According to DFT (PBEsol), Pb2Sn4Se5Te (P3m1) has a volume of 27.7 Å³/atom.
At the HSE06 hybrid DFT level, monoclinic Hf2ZrO (Cc) (-0.5% (001) biaxial strain) shows a volume of 17.3 Å³/atom.
At the N12 level, tetragonal Hg4S3Se (P-4m2) shows a volume of 26.7 Å³/atom.
According to r2SCAN meta-GGA, trigonal TaNb6WC4 (P3m1) (+1% (0001) biaxial strain) has a volume of 14.1 Å³/atom.